crystal	system	method	remark	result
amorphous In-Ga oxide (In:Ga = 3:1)	O atom (bonded to 3 In and 1 Ga; 3.01 Å from the defect) at an O vacancy (charge 0; the missing O was bonded to 2 In and 2 Ga; nearest metals Ga at 1.7 Å, In at 2.3 Å, Ga at 2.4 Å, In at 2.5 Å and Ga at 3.5 Å)	HSE06 on r2SCAN geometries	such values missed their lab check; a learned potential made the glass; the structure isn't a minimum in HSE06; it may ionize in a larger cell	NQCC C_Q for ¹⁷O -4.01 MHz
amorphous In-Ga oxide (In:Ga = 1:2)	O atom (bonded to 1 In and 2 Ga; 2.67 Å from the defect) at an O vacancy holding two H (charge +2; as one H on metal and a hydroxyl; the missing O was bonded to 2 In and 1 Ga; nearest metals Ga at 1.9 Å, In at 2.3 Å, In at 2.4 Å, In at 3.4 Å and Ga at 3.5 Å)	DFT-r2SCAN	such values missed their lab check; a learned potential made the glass; includes a lasting rearrangement of the glass	NQCC C_Q for ¹⁷O 5.63 MHz; electric-field-gradient (EFG) asymmetry η 0.41
a-In–Ga–Zn–O with cation ratio In:Ga:Zn = 1:1:2	O atom (bonded to 1 In and 3 Zn; 2.81 Å from the defect) at an O vacancy with one H 4.8 Å away (charge -1; as H on metal; the missing O was bonded to 1 In and 2 Zn; the metals nearest to the vacant site are In at 1.4 Å, Zn at 2.0 Å, Zn at 2.5 Å, Zn at 3.1 Å and Zn at 3.3 Å)	HSE06 on r2SCAN geometries	such values missed their lab check; a learned potential made the glass; metals trap two of the electrons, and in HSE06 such forms are almost never as stable as charge +1; the sign means little, as η is near 1	NQCC C_Q for ¹⁷O 1.78 MHz
amorphous Ga2O3	O atom (bonded to 3 Ga; 3.61 Å from the defect) (the higher in coupling of 2 such) at interstitial H (charge -1; as a hydroxyl; nearest metals Ga at 2.4 Å, Ga at 2.6 Å, Ga at 3.0 Å, Ga at 3.4 Å and Ga at 3.4 Å)	HSE06 on r2SCAN geometries	such values missed their lab check; a learned potential made the glass; metals trap two of the electrons; includes a lasting rearrangement of the glass	NQCC C_Q for ¹⁷O 6.18 MHz
amorphous In-Ga oxide (In:Ga = 1:1)	O atom (bonded to 1 In and 2 Ga; 3.27 Å from the defect) at an O vacancy (charge +2; the missing O was bonded to 2 In and 1 Ga; nearest metals In at 2.1 Å, In at 2.7 Å, Ga at 3.0 Å, Ga at 3.0 Å and Ga at 3.2 Å)	LAK on r2SCAN geometries	such values missed their lab check; a learned potential made the glass; includes a lasting rearrangement of the glass	NQCC C_Q for ¹⁷O 5.86 MHz
amorphous indium zinc oxide with an atomic In:Zn ratio of 2:1	O atom (bonded to 4 In; 3.40 Å from the defect) at an O vacancy holding one H (charge -1; as H on metal; the missing O was bonded to 3 In; nearest metals In at 1.7 Å, In at 2.3 Å, In at 2.5 Å, In at 3.0 Å and In at 3.0 Å)	DFT-r2SCAN	such values missed their lab check; a learned potential made the glass; the structure isn't a minimum in HSE06; it may ionize in a larger cell; metals trap two of the electrons, and in HSE06 such forms are almost never as stable as charge +1	NQCC C_Q for ¹⁷O 2.50 MHz; electric-field-gradient (EFG) asymmetry η 0.16
amorphous In-Zn oxide (In:Zn = 1:5)	O atom (bonded to 2 In and 3 Zn; 2.96 Å from the defect) at an O vacancy (charge 0; the missing O was bonded to 4 Zn; nearest metals Zn at 1.7 Å, Zn at 1.7 Å, Zn at 1.8 Å, Zn at 2.4 Å and Zn at 3.2 Å)	DFT-r2SCAN	such values missed their lab check; a learned potential made the glass	NQCC C_Q for ¹⁷O 1.73 MHz; electric-field-gradient (EFG) asymmetry η 0.70
a-In–Ga–Zn–O with cation ratio In:Ga:Zn = 1:3:6	O atom (bonded to 1 In, 2 Ga and 1 Zn; 3.97 Å from the defect) at interstitial H (charge +1; as a hydroxyl; nearest metals Zn at 2.4 Å, Zn at 2.4 Å, Zn at 2.5 Å, In at 2.8 Å and Ga at 2.8 Å)	HSE06 on r2SCAN geometries	such values missed their lab check; a learned potential made the glass; includes a lasting rearrangement of the glass	NQCC C_Q for ¹⁷O -2.09 MHz
amorphous gallium zinc oxide with an atomic Ga:Zn ratio of 1:1	O atom (bonded to 1 Ga and 3 Zn; 2.56 Å from the defect) at interstitial H (charge -1; as H on metal; nearest metals Zn at 1.7 Å, Zn at 1.8 Å, Zn at 2.3 Å, Zn at 2.4 Å and Zn at 2.7 Å)	LAK on r2SCAN geometries	such values missed their lab check; a learned potential made the glass; usually not the lowest form at this charge; includes a lasting rearrangement of the glass	NQCC C_Q for ¹⁷O 3.23 MHz
a-In–Ga–Zn–O with cation ratio In:Ga:Zn = 2:1:3	O atom (bonded to 2 In, 1 Ga and 1 Zn; 3.85 Å from the defect) at an O vacancy (charge +2; the missing O was bonded to 2 Ga and 1 Zn; nearest metals Ga at 1.4 Å, Zn at 2.2 Å, Ga at 2.5 Å, Zn at 2.7 Å and Zn at 2.8 Å)	HSE06 on r2SCAN geometries	such values missed their lab check; a learned potential made the glass; includes a lasting rearrangement of the glass	NQCC C_Q for ¹⁷O -2.76 MHz
amorphous indium gallium oxide with an atomic In:Ga ratio of 1:5	O atom (bonded to 3 Ga; 3.25 Å from the defect) at an O vacancy with one H 2.2 Å away (charge -1; as H on metal; the missing O was bonded to 3 Ga; the metals nearest to the vacant site are Ga at 1.5 Å, Ga at 1.6 Å, Ga at 2.2 Å, In at 3.2 Å and Ga at 3.4 Å)	DFT-r2SCAN	such values missed their lab check; a learned potential made the glass; metals trap two of the electrons, and in HSE06 such forms are almost never as stable as charge +1	NQCC C_Q for ¹⁷O 4.48 MHz; electric-field-gradient (EFG) asymmetry η 0.20
amorphous In-Ga-Zn oxide (In:Ga:Zn = 10:1:1)	O atom (bonded to 3 In at 2.06 to 2.24 Å), defect-free, quenched sample 6	HSE06 on r2SCAN geometries	such values missed their lab check; a learned potential made the glass	NQCC C_Q for ¹⁷O -3.93 MHz
amorphous In-Ga-Zn oxide (In:Ga:Zn = 2:1:1)	O atom (of a hydroxyl; neighbours Ga at 1.87 Å (which has 4 O), In at 2.17 Å (6 O); H at 0.983 Å; 0.98 Å from the defect) at interstitial H (charge +1; as a hydroxyl; nearest metals Ga at 2.3 Å, In at 2.6 Å, In at 2.8 Å, Ga at 3.1 Å and In at 3.2 Å)	LAK on r2SCAN geometries	such values missed their lab check; a learned potential made the glass; includes a lasting rearrangement of the glass	NQCC C_Q for ¹⁷O 6.29 MHz; electric-field-gradient (EFG) asymmetry η 0.81
amorphous In-Ga-Zn oxide (In:Ga:Zn = 2:1:2)	O atom (bonded to 2 In and 1 Ga at 1.84 to 2.17 Å), defect-free, quenched sample 5	HSE06 on r2SCAN geometries	such values missed their lab check; a learned potential made the glass	NQCC C_Q for ¹⁷O 5.85 MHz
a-In–Ga–Zn–O with cation ratio In:Ga:Zn = 1:4:1	O atom (bonded to 3 Ga; 3.96 Å from the defect) at interstitial H (charge -1; as a hydroxyl; nearest metals Ga at 2.2 Å, Ga at 2.7 Å, Ga at 2.7 Å, Ga at 2.8 Å and In at 3.0 Å)	DFT-r2SCAN	such values missed their lab check; a learned potential made the glass; metals trap two of the electrons, and in HSE06 such forms are almost never as stable as charge +1; includes a lasting rearrangement of the glass	NQCC C_Q for ¹⁷O 6.19 MHz; electric-field-gradient (EFG) asymmetry η 0.19
amorphous gallium zinc oxide with an atomic Ga:Zn ratio of 5:1	O atom (bonded to 2 Ga and 1 Zn; 2.48 Å from the defect) at an O vacancy holding two H (charge +2; as one H on metal and a hydroxyl; the missing O was bonded to 2 Ga and 1 Zn; nearest metals Ga at 1.8 Å, Ga at 2.1 Å, Zn at 2.5 Å, Ga at 2.9 Å and Ga at 3.1 Å)	DFT-r2SCAN	such values missed their lab check; a learned potential made the glass	NQCC C_Q for ¹⁷O 5.29 MHz; electric-field-gradient (EFG) asymmetry η 0.84
amorphous indium zinc oxide with an atomic In:Zn ratio of 5:1	O atom (neighbours Zn at 1.89 Å (which has 4 O), In at 2.06 Å (5 O), In at 2.16 Å (4 O), In at 2.45 Å (6 O); 2.31 Å from the defect) at an O vacancy holding one H (charge +1; as H on metal; the missing O was bonded to 3 In; nearest metals In at 2.1 Å, In at 2.3 Å, In at 2.4 Å, Zn at 3.1 Å and In at 3.8 Å)	LAK on r2SCAN geometries	such values missed their lab check; a learned potential made the glass	NQCC C_Q for ¹⁷O -1.35 MHz; electric-field-gradient (EFG) asymmetry η 0.85
amorphous gallium zinc oxide with an atomic Ga:Zn ratio of 1:5	O atom (bonded to 4 Zn; 3.17 Å from the defect) at an O vacancy (charge +2; the missing O was bonded to 1 Ga and 2 Zn; nearest metals Ga at 1.8 Å, Zn at 2.1 Å, Zn at 2.5 Å, Zn at 3.2 Å and Zn at 3.6 Å)	DFT-r2SCAN	such values missed their lab check; a learned potential made the glass	NQCC C_Q for ¹⁷O -1.58 MHz; electric-field-gradient (EFG) asymmetry η 0.31
amorphous indium gallium oxide with an atomic In:Ga ratio of 2:1	O atom (bonded to 4 In; 3.80 Å from the defect) at an O vacancy (charge +2; the missing O was bonded to 2 In and 2 Ga; nearest metals Ga at 2.3 Å, Ga at 2.3 Å, In at 2.4 Å, In at 2.4 Å and In at 3.6 Å)	HSE06 on r2SCAN geometries	such values missed their lab check; a learned potential made the glass; the sign means little, as η is near 1	NQCC C_Q for ¹⁷O 1.95 MHz
amorphous gallium zinc oxide with an atomic Ga:Zn ratio of 2:1	O atom (bonded to 2 Ga and 1 Zn; 3.11 Å from the defect) at interstitial H (charge -1; as a hydroxyl; nearest metals Ga at 2.5 Å, Ga at 2.7 Å, Ga at 3.1 Å, Ga at 3.3 Å and Ga at 3.3 Å)	DFT-r2SCAN	such values missed their lab check; a learned potential made the glass; metals trap two of the electrons; includes a lasting rearrangement of the glass	NQCC C_Q for ¹⁷O 4.28 MHz; electric-field-gradient (EFG) asymmetry η 0.51
a-In–Ga–Zn–O with cation ratio In:Ga:Zn = 2:3:1	O atom (bonded to 1 In, 2 Ga and 1 Zn; 3.74 Å from the defect) at an O vacancy with one H 5.5 Å away (charge +1; as H on metal; the missing O was bonded to 1 In and 2 Ga; the metals nearest to the vacant site are Ga at 1.8 Å, Ga at 2.1 Å, In at 2.3 Å, Ga at 2.8 Å and Ga at 3.3 Å)	HSE06 on r2SCAN geometries	such values missed their lab check; a learned potential made the glass	NQCC C_Q for ¹⁷O 4.22 MHz
amorphous gallium zinc oxide with an atomic Ga:Zn ratio of 1:2	O atom (bonded to 4 Zn; 3.83 Å from the defect) at an O vacancy holding one H (charge -1; as H on metal; the missing O was bonded to 3 Ga; nearest metals Ga at 1.5 Å, Ga at 1.9 Å, Ga at 2.0 Å, Zn at 2.5 Å and Zn at 3.4 Å)	LAK on r2SCAN geometries	such values missed their lab check; a learned potential made the glass; it may ionize in a larger cell; metals trap two of the electrons, and in HSE06 such forms are almost never as stable as charge +1	NQCC C_Q for ¹⁷O -0.70 MHz
a-In–Ga–Zn–O with cation ratio In:Ga:Zn = 1:2:1	O atom (bonded to 1 Ga and 2 Zn; 2.76 Å from the defect) at an O vacancy holding one H (charge -1; as H on metal; the missing O was bonded to 1 In, 1 Ga and 1 Zn; nearest metals Zn at 1.7 Å, Ga at 1.9 Å, In at 2.6 Å, Ga at 3.0 Å and Ga at 3.4 Å)	DFT-r2SCAN	such values missed their lab check; a learned potential made the glass; it may ionize in a larger cell; metals trap two of the electrons, and in HSE06 such forms are almost never as stable as charge +1	NQCC C_Q for ¹⁷O 5.42 MHz; electric-field-gradient (EFG) asymmetry η 0.58
a-In–Ga–Zn–O with cation ratio In:Ga:Zn = 1:3:2	O atom (bonded to 1 In, 2 Ga and 1 Zn; 2.68 Å from the defect) at interstitial H (charge -1; as a hydroxyl; nearest metals Ga at 2.4 Å, Zn at 2.5 Å, In at 2.6 Å, Zn at 2.8 Å and Zn at 2.8 Å)	HSE06 on r2SCAN geometries	such values missed their lab check; a learned potential made the glass; metals trap two of the electrons, and in HSE06 such forms are almost never as stable as charge +1	NQCC C_Q for ¹⁷O -3.14 MHz
amorphous In-Zn oxide (In:Zn = 1:3)	O atom (bonded to 5 Zn; to 4 Zn without the defect; 2.47 Å from the defect) at an O vacancy holding one H (charge -1; as H on metal; the missing O was bonded to 1 In and 3 Zn; nearest metals Zn at 1.3 Å, In at 2.0 Å, Zn at 2.1 Å, Zn at 2.3 Å and Zn at 3.1 Å)	HSE06 on r2SCAN geometries	such values missed their lab check; a learned potential made the glass; it may ionize in a larger cell; metals trap two of the electrons, and in HSE06 such forms are almost never as stable as charge +1	NQCC C_Q for ¹⁷O -3.08 MHz
amorphous phase of InGaZnO4 (270 K/ps quench)	O atom (bonded to 1 Ga and 2 Zn; to 1 Ga and 3 Zn without the defect; 2.84 Å from the defect) at interstitial H (charge +1; as a hydroxyl; nearest metals Zn at 2.3 Å, Zn at 2.6 Å, In at 2.7 Å, Ga at 2.7 Å and Zn at 2.7 Å)	HSE06 on r2SCAN geometries	such values missed their lab check; a learned potential made the glass	NQCC C_Q for ¹⁷O -4.50 MHz
a-In–Ga–Zn–O with cation ratio In:Ga:Zn = 4:1:1	O atom (bonded to 2 In and 1 Ga; 2.76 Å from the defect) at interstitial H (charge +1; as a hydroxyl; nearest metals In at 2.5 Å, Zn at 2.5 Å, In at 2.6 Å, In at 2.8 Å and In at 3.0 Å)	HSE06 on r2SCAN geometries	such values missed their lab check; a learned potential made the glass	NQCC C_Q for ¹⁷O 5.68 MHz
amorphous In-Ga-Zn oxide (In:Ga:Zn = 3:2:1)	O atom (bonded to 2 In, 1 Ga and 1 Zn at 1.90 to 2.28 Å) (the higher in coupling of 2 such), defect-free, quenched sample 5	DFT-r2SCAN	such values missed their lab check; a learned potential made the glass	NQCC C_Q for ¹⁷O -2.74 MHz; electric-field-gradient (EFG) asymmetry η 0.35
amorphous In2O3 (a-In2O3)	O atom (bonded to 4 In; 2.81 Å from the defect) at interstitial H (charge -1; as a hydroxyl; nearest metals In at 2.5 Å, In at 2.6 Å, In at 2.8 Å, In at 2.8 Å and In at 3.0 Å)	HSE06 on r2SCAN geometries	such values missed their lab check; a learned potential made the glass; it may ionize in a larger cell; metals trap two of the electrons, and in HSE06 such forms are almost never as stable as charge +1; includes a lasting rearrangement of the glass	NQCC C_Q for ¹⁷O 1.66 MHz
a-In–Ga–Zn–O with cation ratio In:Ga:Zn = 5:1:3	O atom (bonded to 3 In and 1 Zn; 2.74 Å from the defect) at an O vacancy with one H 2.5 Å away (charge -1; as H on metal; the missing O was bonded to 3 In and 1 Zn; the metals nearest to the vacant site are In at 1.6 Å, In at 1.8 Å, Zn at 2.7 Å, In at 2.7 Å and In at 3.3 Å)	LAK on r2SCAN geometries	such values missed their lab check; a learned potential made the glass; metals trap two of the electrons, and in HSE06 such forms are almost never as stable as charge +1	NQCC C_Q for ¹⁷O 1.88 MHz
amorphous indium zinc oxide with an atomic In:Zn ratio of 1:1	O atom (bonded to 3 In and 1 Zn at 2.07 to 2.20 Å), sample 5, generated by quenching, no defect introduced	HSE06 on r2SCAN geometries	such values missed their lab check; a learned potential made the glass	NQCC C_Q for ¹⁷O -2.48 MHz